Relaxed structures from a DFT study of interstitial Si near the interface of HfO2/SiO2 on Si(001)

They can include metastable forms and reference structures, such as a clean host or a free molecule. Learned potentials proposed many of the starting structures, and made any amorphous part.

A periodic cell (H4Hf33O130Si123, charge +2), relaxed in r2SCAN:
290
Lattice="10.8885 0 0 0 10.8885 0 1.0762 -0.3654 37.9438" pbc="T T T"
O 2.868 2.731 0.076
O 8.338 8.11 0.171
Si 4.04 3.86 0.288
Si 9.473 9.273 0.295
Si 1.61 1.734 0.393
Si 2.016 7.045 0.402
Si 4.112 9.375 0.395
Si 7.226 6.972 0.517
Si 7.525 1.806 0.569
Si 9.194 3.582 0.588
Si 2.843 0.05 1.586
Si 5.684 2.785 1.642
Si 0.257 8.15 1.554
Si 8.49 0.027 1.719
Si 3.045 5.46 1.73
Si 5.645 8.2 1.732
Si 0.121 2.769 1.826
Si 8.335 5.385 1.798
Si 4.282 1.378 2.959
Si 9.802 6.795 3.002
Si 1.552 9.541 2.989
Si 7.042 9.575 3.042
Si 6.943 4.106 3.148
Si 1.571 4.154 3.063
Si 4.364 6.808 3.123
Si 9.805 1.304 3.179
Si 5.64 0.033 4.372
Si 2.942 2.738 4.363
Si 8.367 2.711 4.426
Si 0.233 5.491 4.436
Si 2.932 8.196 4.373
Si 8.417 8.171 4.361
Si 0.276 -0.043 4.479
Si 5.666 5.471 4.524
Si 1.623 1.377 5.778
Si 6.997 1.37 5.764
Si 4.267 4.085 5.784
Si 9.747 4.095 5.764
Si 7.074 6.841 5.796
Si 1.588 6.852 5.768
Si 4.3 9.548 5.752
Si 9.752 9.506 5.779
Si 2.966 0.022 7.146
Si 8.379 0.006 7.094
Si 0.23 2.734 7.117
Si 5.652 2.735 7.119
Si 2.931 5.479 7.116
Si 0.223 8.167 7.144
Si 5.677 8.197 7.123
Si 8.41 5.456 7.151
Si 4.332 1.383 8.505
Si 9.732 1.369 8.461
Si 1.58 4.124 8.468
Si 7.012 4.089 8.479
Si 4.31 6.817 8.479
Si 9.763 6.817 8.518
Si 1.585 9.534 8.485
Si 7.046 9.556 8.481
Si 5.713 0.028 9.848
Si 11.071 -0.015 9.813
Si 8.359 2.716 9.832
Si 2.972 2.792 9.81
Si 5.666 5.454 9.844
Si 2.966 8.188 9.843
Si 11.121 5.453 9.86
Si 8.387 8.192 9.852
Si 1.58 1.391 11.047
Si 4.332 4.109 11.248
Si 9.7 4.099 11.164
Si 1.599 6.828 11.203
Si 7.009 6.835 11.194
Si 4.374 9.542 11.181
Si 7.041 1.362 11.267
Si 9.719 9.546 11.251
Si 2.993 0.105 12.376
Si 11.067 2.663 12.397
Si 8.373 5.495 12.539
Si 5.691 2.734 12.632
Si 2.98 5.514 12.581
Si 5.7 8.183 12.616
Si 11.122 8.184 12.562
Si 8.34 -0.032 12.682
Si 1.529 4.048 13.674
Si 1.694 9.619 13.706
Si 4.296 1.325 13.923
Si 9.8 1.337 13.903
Si 9.748 6.838 13.938
Si 7.046 4.144 13.962
Si 4.279 6.901 14.026
Si 7.01 9.492 14.147
Si 2.617 2.526 15.027
Si 0.579 0.191 15.12
Si 8.747 3.009 15.131
Si 10.957 5.193 15.055
Si 3.298 8.755 15.166
Si 5.096 10.401 15.228
Si 5.89 5.749 15.278
Si 8.235 7.861 15.463
O 1.581 1.393 15.616
O 9.867 4.095 15.69
O 7.065 6.767 15.786
H 0.862 5.803 16.148
O 3.021 3.399 16.354
O 8.117 2.271 16.454
O 11.195 10.217 16.508
H 5.356 -0.072 16.64
O 2.484 8.582 16.625
O 5.193 5.295 16.691
O 8.876 8.122 16.985
Si 1.285 9.312 17.441
Si 2.564 3.416 17.892
Si 7.858 2.687 17.975
O 9.985 5.913 17.97
O 6.432 3.444 18.091
O 1.043 3.996 18.093
Si 5.302 4.602 18.12
Si 9.79 7.508 18.173
O 11.236 8.226 18.199
O 2.638 1.909 18.458
O 9.198 3.462 18.521
O 3.795 4.215 18.624
Si 10.464 4.501 18.601
O 1.984 10.222 18.595
O 7.608 1.354 18.84
O 5.911 5.58 19.285
Si 2.04 0.741 19.357
O 9.098 7.722 19.678
O 11.413 1.212 19.772
O 6.632 10.095 20.045
Si 7.544 0.551 20.208
O 10.66 4.775 20.198
O 9.101 0.216 20.59
O 2.932 0.589 20.708
Si 6.306 5.172 20.791
Si 10.43 1.01 21.006
O 7.767 4.589 21.161
Si 9.223 7.964 21.264
Hf 5.962 8.784 21.316
O 5.201 4.129 21.405
O 7 1.378 21.497
O 6.252 6.624 21.548
O 3.23 5.83 21.688
O 10.075 2.404 21.836
Hf 9.679 4.445 21.773
O 10.265 9.015 21.768
O 4.097 8.327 21.925
O 7.807 8.444 22.004
O 2.732 3.205 22.11
Si 3.813 4.396 22.149
O 9.383 6.586 22.191
O 1.513 7.753 22.186
O 11.23 0.338 22.271
Si 2.986 7.253 22.398
Hf 2.984 1.088 22.578
O 5.666 10.134 22.798
O 11.216 4.723 23.145
Hf 0.709 9.309 23.158
Hf 7.472 6.611 23.278
O 2.636 10.046 23.325
Hf 6.699 0.961 23.372
O 4.722 1.756 23.476
O 1.575 1.833 23.77
O 3.798 4.575 23.824
O 6.379 4.967 23.793
Hf 10.422 1.594 23.906
O 8.442 2.224 23.883
O 5.778 7.553 24.047
O 8.763 5.078 24.059
O 3.273 7.259 24.084
Hf 1.835 3.808 24.18
Hf 4.403 9.217 24.225
Hf 10.502 6.061 24.61
O 10.613 -0.233 24.734
O 11.382 7.896 24.694
O 8.312 8.029 24.746
Si 7.855 9.699 24.785
Hf 7.472 3.677 25.019
Hf 4.969 5.886 24.991
O 3.829 0.177 25.271
O 6.533 1.747 25.319
O 10.977 3.054 25.272
O 1.356 5.489 25.41
O 6.226 9.834 25.368
Hf 4.529 2.131 25.581
O 2.713 2.997 25.888
O 5.534 4.001 25.979
Hf 2.101 7.329 26.067
O 3.671 8.715 26.161
O 6.717 6.23 26.267
O 9.743 6.104 26.447
O 8.49 9.919 26.395
O 3.692 6.022 26.524
O 1.445 0.76 26.842
Hf 10.514 10.492 26.816
O 7.968 3.731 26.93
Hf 8.281 7.524 26.857
O 1.244 9.141 26.922
Hf 2.981 10.437 27.02
O 9.938 1.496 27.095
Hf 0.953 2.714 27.162
Hf 6.442 10.553 27.336
O 4.748 1.017 27.387
O 6.777 8.62 27.785
Hf 6.499 4.912 27.858
O 1.824 6.865 28.087
O 9.913 7.962 28.051
O 10.419 3.977 28.168
O 7.283 1.164 28.31
O 2.266 3.743 28.335
Hf 8.91 2.561 28.423
O 4.867 3.764 28.504
Hf 3.314 5.454 28.512
O 8.033 6.137 28.519
Hf 9.981 5.869 28.799
O 5.191 6.33 28.843
O 10.54 10.355 28.879
Hf 11.638 8.541 29.043
O 2.635 9.732 28.999
Hf 5.614 2.112 29.22
O 5.353 10.188 29.177
O 0.934 1.855 29.333
O 7.296 3.535 29.418
Hf 5.844 8.11 29.511
O 3.841 1.466 29.925
O 11.034 6.948 30.148
Hf 2.36 2.926 30.243
O 9.294 1.946 30.3
O 2.88 5.089 30.391
O 7.444 8.026 30.511
Hf 3.674 10.342 30.517
Hf 10.88 0.504 30.623
O 9.557 4.71 30.704
O 11.66 9.378 30.935
O 4.538 8.545 30.973
O 5.846 2.59 31.248
O 1.973 0.864 31.547
Hf 7.932 3.295 31.458
O 1.039 3.66 31.636
Si 10.584 4.51 31.942
O 3.485 3.367 32.092
O 7.076 4.991 32.088
Si 7.729 8.377 32.062
Hf 11.168 7.877 32.242
O 9.868 0.167 32.307
O 2.426 7.229 32.26
O 7.478 9.96 32.264
O 9.189 7.838 32.359
Si 4.832 2.612 32.542
Hf 2.526 5.195 32.498
O 7.752 1.711 32.6
O 11.267 5.802 32.613
O 3.183 9.841 32.64
O 4.288 1.094 32.826
Si 8.379 0.268 32.933
O 6.492 7.622 32.894
Si 2.755 0.486 32.965
O 9.714 3.616 33.02
O 4.719 5.961 32.961
Hf 4.055 7.965 33.059
Si 6.371 5.947 33.161
O 5.447 3.33 33.855
O 11.223 8.739 33.991
O 1.925 0.796 34.267
O 2.433 5.217 34.437
O 8.203 0.067 34.537
O 7.183 5.803 34.552
Si 9.966 3.437 34.714
O 3.383 7.621 34.859
O 11.495 2.88 35.002
O 8.759 2.506 35.193
O 9.644 4.918 35.246
O 3.475 2.554 35.271
O 9.25 7.47 35.251
Si 1.948 1.964 35.422
Si 5.1 2.814 35.4
Si 10.74 8.147 35.422
O 6.174 1.576 35.518
Si 8.493 6.056 35.509
Si 2.413 6.442 35.501
Si 7.785 1.248 35.571
O 11.793 6.962 35.745
O 5.432 3.834 36.613
O 10.815 9.239 36.631
O 1.865 1.272 36.872
O 2.852 5.866 36.938
O 7.887 5.97 36.999
O 8.168 0.798 37.05
H 5.83 9.567 37.114
H 10.726 3.623 37.182
O 4.106 7.869 37.859

A periodic cell (H4Hf33O130Si123, charge +1, net moment 1 μB), relaxed in r2SCAN:
290
Lattice="10.8885 0 0 0 10.8885 0 1.0762 -0.3654 37.9438" pbc="T T T"
O 2.856 2.739 0.117
O 8.329 8.115 0.191
Si 4.032 3.867 0.286
Si 9.461 9.281 0.284
Si 1.595 1.743 0.412
Si 2.011 7.063 0.391
Si 4.113 9.396 0.405
Si 7.207 6.98 0.509
Si 7.515 1.808 0.566
Si 9.187 3.588 0.594
Si 0.251 8.163 1.548
Si 2.837 0.062 1.598
Si 5.68 2.794 1.644
Si 8.487 0.035 1.719
Si 3.038 5.474 1.723
Si 5.641 8.211 1.739
Si 0.109 2.78 1.844
Si 8.323 5.393 1.794
Si 4.28 1.388 2.964
Si 9.797 6.803 2.994
Si 1.546 9.546 2.991
Si 7.042 9.584 3.045
Si 1.57 4.168 3.065
Si 4.357 6.815 3.123
Si 9.797 1.308 3.187
Si 6.939 4.112 3.15
Si 5.639 0.041 4.375
Si 2.941 2.749 4.364
Si 8.363 2.717 4.43
Si 0.229 5.501 4.435
Si 2.928 8.202 4.375
Si 8.417 8.178 4.361
Si 0.274 -0.038 4.482
Si 5.662 5.479 4.524
Si 1.623 1.383 5.777
Si 6.997 1.374 5.769
Si 4.266 4.092 5.786
Si 9.748 4.101 5.764
Si 7.074 6.847 5.795
Si 1.587 6.858 5.769
Si 9.753 9.511 5.781
Si 4.3 9.553 5.752
Si 2.968 0.028 7.145
Si 8.382 0.01 7.097
Si 0.231 2.739 7.118
Si 5.653 2.742 7.12
Si 2.931 5.486 7.119
Si 8.411 5.46 7.15
Si 0.225 8.172 7.146
Si 5.679 8.202 7.124
Si 4.336 1.388 8.503
Si 9.735 1.372 8.463
Si 1.583 4.127 8.47
Si 7.015 4.093 8.48
Si 4.314 6.82 8.48
Si 9.767 6.819 8.517
Si 1.589 9.538 8.484
Si 7.051 9.556 8.484
Si 5.72 0.035 9.845
Si 11.076 -0.013 9.812
Si 8.362 2.72 9.834
Si 2.98 2.797 9.809
Si 5.673 5.458 9.848
Si 2.971 8.193 9.844
Si 11.122 5.455 9.861
Si 8.392 8.187 9.856
Si 1.588 1.393 11.041
Si 4.341 4.11 11.25
Si 9.701 4.104 11.167
Si 1.604 6.83 11.2
Si 7.021 6.827 11.205
Si 4.386 9.548 11.177
Si 7.047 1.366 11.269
Si 9.726 9.542 11.25
Si 3.005 0.111 12.367
Si 11.075 2.666 12.386
Si 5.702 2.739 12.64
Si 2.987 5.517 12.576
Si 8.378 5.484 12.566
Si 5.717 8.192 12.611
Si 11.128 8.179 12.565
Si 8.348 -0.035 12.677
Si 1.534 4.048 13.664
Si 1.711 9.618 13.69
Si 4.303 1.328 13.92
Si 9.814 1.332 13.885
Si 7.057 4.125 14.002
Si 9.761 6.834 13.953
Si 4.295 6.907 14.009
Si 7.03 9.492 14.152
Si 2.621 2.529 15.02
Si 0.591 0.186 15.099
Si 10.967 5.179 15.062
Si 3.32 8.761 15.148
Si 8.769 2.968 15.16
Si 5.113 10.406 15.22
Si 5.894 5.761 15.278
Si 8.257 7.862 15.486
O 1.585 1.392 15.598
O 9.881 4.075 15.687
O 7.077 6.773 15.782
H 0.881 5.783 16.15
O 3.009 3.419 16.336
O 8.211 2.176 16.487
O 11.2 10.201 16.473
H 5.365 -0.069 16.632
O 2.512 8.595 16.603
O 5.158 5.351 16.68
O 8.89 8.114 17.009
Si 1.304 9.317 17.417
Si 2.569 3.416 17.884
O 6.427 3.423 17.895
Si 7.865 2.677 17.975
O 10.014 5.915 17.97
O 1.048 3.99 18.097
Si 5.315 4.582 18.07
Si 9.829 7.507 18.19
O 11.279 8.21 18.16
O 2.668 1.902 18.414
O 9.179 3.496 18.509
O 3.813 4.21 18.598
Si 10.471 4.501 18.621
O 1.98 10.24 18.56
O 7.567 1.452 18.962
O 5.99 5.495 19.241
Si 2.07 0.75 19.341
O 9.202 7.741 19.706
O 0.569 1.267 19.76
O 6.696 10.103 20.033
O 10.653 4.754 20.21
Si 7.586 0.558 20.285
O 9.171 0.233 20.557
O 2.985 0.558 20.659
Si 6.273 5.157 20.786
Si 10.492 1.024 21.008
O 7.743 4.677 21.271
Si 9.269 7.958 21.306
Hf 5.964 8.772 21.262
O 5.177 4.101 21.372
O 6.132 6.611 21.499
O 7.072 1.303 21.631
O 3.211 5.815 21.649
Hf 9.696 4.431 21.819
O 10.086 2.388 21.868
O 4.101 8.332 21.904
O 7.791 8.343 21.942
O 10.223 9.049 21.902
O 2.719 3.189 22.017
Si 3.785 4.377 22.123
O 1.556 7.826 22.128
O 11.371 0.353 22.218
O 9.45 6.57 22.201
Si 2.999 7.242 22.367
Hf 2.964 1.12 22.532
O 5.696 10.082 22.729
O 11.213 4.76 23.137
Hf 7.45 6.494 23.181
Hf 0.786 9.342 23.182
O 2.736 10.12 23.447
Hf 6.724 0.812 23.501
O 4.668 1.665 23.525
O 1.604 1.882 23.776
O 3.78 4.531 23.798
O 6.356 4.902 23.816
Hf 10.454 1.596 23.94
O 8.437 2.121 23.973
O 8.76 4.972 23.988
O 3.283 7.199 24.032
O 5.801 7.484 24.013
Hf 1.797 3.859 24.216
Hf 4.478 9.147 24.195
Hf 10.402 6.135 24.587
O 8.402 7.788 24.624
Si 8.154 9.52 24.644
O 10.797 -0.198 24.718
O 11.408 7.923 24.67
Hf 7.465 3.618 25.033
Hf 4.967 5.865 25.006
O 6.526 9.795 25.122
O 10.961 3.04 25.285
O 6.498 1.67 25.404
O 1.26 5.51 25.4
O 4.33 0.018 25.496
Hf 4.464 2.212 25.605
O 2.664 3.053 25.909
O 5.51 3.964 25.976
Hf 2.084 7.284 26.068
O 3.647 8.624 26.059
O 8.843 9.585 26.208
O 6.651 6.265 26.315
O 9.678 6.11 26.416
O 3.643 5.935 26.499
Hf 10.622 10.473 26.8
O 1.558 0.759 26.857
O 7.937 3.765 26.926
Hf 8.267 7.552 26.883
Hf 6.12 -0.175 26.984
O 1.279 9.089 26.956
O 9.951 1.451 27.067
Hf 3.064 10.33 27.078
Hf 0.942 2.692 27.213
O 4.567 1.308 27.463
O 6.757 8.868 27.673
Hf 6.48 4.957 27.919
O 7.151 1.185 28.139
O 1.868 6.875 28.102
O 9.923 7.852 28.134
O 10.342 3.929 28.179
Hf 8.806 2.464 28.359
O 2.216 3.795 28.357
O 4.865 3.871 28.605
Hf 3.36 5.485 28.553
O 8.008 6.158 28.557
O 5.181 6.501 28.801
Hf 9.945 5.816 28.854
O 10.57 10.315 28.853
O 2.69 9.714 29.031
Hf 11.649 8.482 29.055
Hf 5.555 2.053 29.213
O 0.906 1.857 29.343
O 7.275 3.504 29.415
Hf 5.792 8.365 29.399
O 5.38 10.509 29.453
O 3.744 1.56 29.99
O 9.232 1.886 30.25
Hf 2.312 2.977 30.246
O 11.071 6.875 30.183
O 2.857 5.122 30.418
O 7.369 8.144 30.427
Hf 10.849 0.482 30.596
Hf 3.668 10.426 30.575
O 9.52 4.693 30.753
O 11.626 9.353 30.93
O 4.512 8.588 30.968
O 5.821 2.571 31.269
Hf 7.893 3.264 31.428
O 1.891 0.855 31.596
O 1.009 3.69 31.676
Si 10.546 4.518 31.993
Si 7.681 8.393 31.991
O 3.449 3.39 32.116
O 7.055 4.959 32.094
Hf 11.122 7.865 32.223
O 9.846 0.149 32.297
O 2.386 7.232 32.261
O 9.138 7.825 32.272
O 7.445 9.958 32.302
Si 4.789 2.611 32.536
Hf 2.489 5.203 32.506
O 7.752 1.712 32.624
O 11.212 5.81 32.68
O 3.141 9.841 32.697
O 4.217 1.101 32.834
O 6.47 7.606 32.828
Si 8.367 0.261 32.936
Si 2.686 0.48 32.996
O 4.695 5.955 32.962
Hf 4.037 7.971 33.001
O 9.698 3.603 33.066
Si 6.347 5.946 33.133
O 5.412 3.309 33.864
O 11.168 8.749 33.976
O 1.882 0.794 34.316
O 2.417 5.223 34.455
O 7.157 5.827 34.539
O 8.209 0.072 34.551
Si 9.94 3.443 34.74
O 3.386 7.639 34.841
O 11.47 2.891 35.056
O 3.452 2.547 35.316
O 8.74 2.515 35.25
O 9.611 4.921 35.284
O 9.231 7.474 35.261
Si 5.08 2.802 35.399
Si 10.722 8.155 35.407
O 6.157 1.567 35.542
Si 1.92 1.97 35.451
Si 8.459 6.065 35.5
Si 2.415 6.473 35.481
Si 7.771 1.244 35.578
O 11.794 6.995 35.752
O 5.418 3.825 36.618
O 10.787 9.248 36.627
O 1.839 1.281 36.91
O 2.849 5.899 36.931
O 7.848 5.996 36.997
O 8.143 0.784 37.066
H 5.836 9.592 37.131
H 10.742 3.642 37.204
O 4.107 7.891 37.875

A periodic cell (H4Hf33O130Si123, charge +2), relaxed in r2SCAN:
290
Lattice="10.8885 0 0 0 10.8885 0 1.0762 -0.3654 37.9438" pbc="T T T"
O 2.864 2.754 0.096
O 8.339 8.124 0.166
Si 4.035 3.886 0.301
Si 9.465 9.296 0.293
Si 1.605 1.761 0.421
Si 2.024 7.089 0.388
Si 4.124 9.418 0.407
Si 7.212 6.998 0.509
Si 7.516 1.824 0.581
Si 9.19 3.602 0.597
Si 0.259 8.178 1.549
Si 2.846 0.079 1.603
Si 8.491 0.048 1.726
Si 5.683 2.811 1.655
Si 3.039 5.495 1.726
Si 5.648 8.229 1.741
Si 0.117 2.798 1.846
Si 8.328 5.41 1.793
Si 4.286 1.403 2.973
Si 9.805 6.817 2.996
Si 1.555 9.56 2.994
Si 1.575 4.185 3.071
Si 4.367 6.83 3.125
Si 7.049 9.597 3.053
Si 9.807 1.322 3.189
Si 6.948 4.129 3.155
Si 5.647 0.054 4.381
Si 8.373 2.731 4.433
Si 2.948 2.765 4.37
Si 0.235 5.516 4.44
Si 2.937 8.216 4.378
Si 8.427 8.191 4.366
Si 0.283 -0.024 4.486
Si 5.671 5.494 4.529
Si 1.633 1.396 5.782
Si 7.008 1.387 5.773
Si 4.277 4.105 5.791
Si 9.758 4.113 5.769
Si 1.597 6.871 5.773
Si 7.085 6.859 5.8
Si 9.764 9.523 5.785
Si 4.31 9.565 5.758
Si 8.393 0.022 7.101
Si 0.242 2.751 7.123
Si 5.665 2.754 7.125
Si 2.942 5.498 7.123
Si 5.69 8.214 7.129
Si 2.979 0.04 7.151
Si 8.421 5.472 7.155
Si 0.237 8.184 7.151
Si 4.349 1.397 8.508
Si 9.748 1.382 8.468
Si 1.597 4.138 8.474
Si 7.028 4.103 8.485
Si 4.327 6.831 8.486
Si 9.78 6.829 8.521
Si 1.603 9.548 8.49
Si 7.064 9.567 8.488
Si 5.734 0.045 9.849
Si 11.089 -0.004 9.818
Si 8.376 2.73 9.84
Si 2.993 2.806 9.813
Si 2.985 8.202 9.85
Si 5.686 5.468 9.852
Si 11.137 5.465 9.864
Si 8.407 8.198 9.859
Si 1.603 1.402 11.046
Si 9.72 4.112 11.171
Si 1.619 6.837 11.207
Si 7.038 6.837 11.207
Si 4.403 9.555 11.182
Si 7.062 1.373 11.274
Si 4.356 4.118 11.254
Si 9.741 9.55 11.257
Si 3.021 0.118 12.37
Si 11.091 2.674 12.393
Si 5.718 2.746 12.643
Si 3.002 5.522 12.582
Si 8.398 5.495 12.566
Si 5.736 8.199 12.616
Si 11.143 8.186 12.572
Si 8.364 -0.027 12.684
Si 1.552 4.052 13.675
Si 1.73 9.622 13.694
Si 4.322 1.332 13.923
Si 9.834 1.337 13.894
Si 7.08 4.132 13.997
Si 9.778 6.839 13.963
Si 4.317 6.909 14.011
Si 7.048 9.497 14.16
Si 2.638 2.526 15.023
Si 0.611 0.189 15.106
Si 10.984 5.183 15.071
Si 3.344 8.762 15.145
Si 8.789 2.979 15.161
Si 5.13 10.411 15.223
Si 5.92 5.762 15.275
Si 8.272 7.865 15.497
O 1.605 1.392 15.616
O 9.899 4.08 15.713
O 7.092 6.777 15.804
H 0.897 5.786 16.163
O 3.033 3.407 16.348
O 8.216 2.193 16.491
O 11.223 10.2 16.484
H 5.375 -0.064 16.639
O 2.539 8.588 16.605
O 5.188 5.322 16.675
O 8.905 8.114 17.03
Si 1.33 9.307 17.411
Si 2.586 3.409 17.889
Si 7.875 2.666 17.982
O 6.429 3.396 17.957
O 10.027 5.908 17.982
O 1.059 3.969 18.107
Si 5.324 4.57 18.069
Si 9.859 7.504 18.192
O 11.309 8.201 18.165
O 2.698 1.902 18.445
O 9.181 3.489 18.543
O 3.821 4.216 18.61
Si 10.483 4.489 18.61
O 2.01 10.224 18.566
O 7.606 1.418 18.957
O 5.997 5.5 19.24
Si 2.091 0.734 19.339
O 9.261 7.73 19.732
O 0.584 1.243 19.758
O 6.704 10.079 20.047
O 10.67 4.746 20.209
Si 7.604 0.529 20.277
O 9.184 0.194 20.576
O 2.991 0.534 20.677
Si 6.248 5.162 20.782
Si 10.507 0.996 20.999
O 7.726 4.742 21.325
Si 9.287 7.934 21.326
Hf 5.947 8.75 21.26
O 5.171 4.085 21.371
O 6.057 6.598 21.518
O 7.082 1.282 21.623
O 3.191 5.803 21.678
Hf 9.701 4.409 21.791
O 10.089 2.361 21.859
O 4.082 8.338 21.92
O 7.778 8.274 21.92
O 2.726 3.164 22.041
O 10.183 9.04 21.992
Si 3.782 4.363 22.123
O 11.397 0.333 22.215
O 9.485 6.55 22.238
O 1.544 7.82 22.152
Si 2.991 7.24 22.38
Hf 2.961 1.087 22.541
O 5.702 10.051 22.746
O 11.194 4.706 23.138
Hf 7.442 6.453 23.147
Hf 0.788 9.337 23.208
Hf 6.726 0.792 23.483
O 2.757 10.113 23.513
O 4.678 1.594 23.572
O 1.603 1.86 23.784
O 3.781 4.507 23.806
O 6.346 4.874 23.825
Hf 10.455 1.588 23.923
O 8.431 2.111 23.965
O 8.747 4.948 24.003
O 5.794 7.463 24.015
O 3.279 7.198 24.052
Hf 1.797 3.833 24.209
Hf 4.492 9.132 24.235
Hf 10.395 6.114 24.56
O 8.393 7.774 24.605
Si 8.135 9.502 24.61
O 10.795 -0.194 24.725
O 11.396 7.91 24.689
Hf 7.48 3.602 25.025
Hf 4.952 5.851 24.991
O 6.514 9.767 25.134
O 10.963 3.006 25.297
O 6.534 1.605 25.446
O 1.254 5.49 25.377
Hf 4.473 2.219 25.621
O 4.358 -0.026 25.675
O 2.658 3.024 25.913
O 5.521 3.953 25.98
Hf 2.059 7.258 26.064
O 3.642 8.586 26.12
O 8.839 9.599 26.166
O 6.632 6.274 26.304
O 9.672 6.073 26.399
O 3.622 5.902 26.493
Hf 8.272 7.553 26.83
Hf 10.611 10.452 26.799
O 1.587 0.708 26.904
O 7.925 3.732 26.937
Hf 6.162 -0.113 26.972
O 1.259 9.061 26.967
O 9.952 1.434 27.084
Hf 0.954 2.643 27.208
Hf 3.037 10.235 27.202
O 4.705 1.481 27.476
O 6.85 8.884 27.652
Hf 6.488 4.978 27.878
O 1.798 6.833 28.098
O 9.882 7.834 28.094
O 10.356 3.894 28.189
O 7.139 1.11 28.289
Hf 8.829 2.461 28.379
O 2.243 3.715 28.37
Hf 3.293 5.458 28.532
O 7.983 6.166 28.544
O 4.786 10.05 28.477
O 4.866 3.947 28.625
Hf 9.92 5.793 28.829
O 5.125 6.489 28.776
O 10.465 10.298 28.856
Hf 11.537 8.46 29.077
O 2.38 9.71 29.126
Hf 5.583 2.215 29.207
Hf 5.758 8.297 29.255
O 0.927 1.801 29.365
O 7.294 3.533 29.413
O 3.856 1.435 29.989
O 11.005 6.845 30.179
O 9.229 1.888 30.261
Hf 2.328 2.917 30.275
O 2.847 5.077 30.403
O 7.318 8.232 30.369
Hf 10.792 0.464 30.603
Hf 3.447 10.406 30.567
O 9.522 4.676 30.739
O 4.622 8.833 30.894
O 11.503 9.34 30.967
O 5.817 2.609 31.283
Hf 7.899 3.292 31.461
O 1.915 0.859 31.591
O 1.011 3.663 31.644
Si 7.636 8.436 31.934
Si 10.559 4.501 31.974
O 3.45 3.367 32.113
O 7.059 4.994 32.083
O 2.424 7.251 32.181
O 9.08 7.831 32.238
O 9.834 0.198 32.33
Hf 11.057 7.847 32.252
O 7.435 10 32.273
Hf 2.517 5.217 32.49
O 7.728 1.736 32.633
Si 4.799 2.614 32.57
O 11.238 5.793 32.655
O 3.086 9.849 32.661
O 6.422 7.641 32.772
O 4.231 1.105 32.888
O 4.687 5.971 32.919
Si 8.346 0.287 32.956
Si 2.7 0.499 33.025
O 9.695 3.606 33.049
Hf 4.048 7.994 32.979
Si 6.342 5.979 33.116
O 5.411 3.344 33.879
O 11.141 8.766 33.967
O 1.871 0.814 34.322
O 2.436 5.258 34.43
O 7.143 5.889 34.521
O 8.168 0.081 34.56
Si 9.931 3.454 34.741
O 3.398 7.667 34.79
O 11.467 2.916 35.042
O 8.733 2.518 35.231
O 9.234 7.49 35.248
O 3.442 2.58 35.304
O 9.587 4.939 35.251
Si 5.07 2.833 35.422
Si 10.717 8.178 35.417
O 6.143 1.593 35.547
Si 1.914 1.996 35.463
Si 8.449 6.092 35.498
Si 2.429 6.501 35.469
Si 7.754 1.26 35.596
O 11.807 7.021 35.715
O 5.417 3.86 36.627
O 10.797 9.267 36.628
O 1.841 1.301 36.912
O 2.872 5.938 36.91
O 7.844 6.015 36.99
O 8.141 0.805 37.074
H 5.848 9.616 37.133
H 10.727 3.648 37.196
O 4.117 7.916 37.861
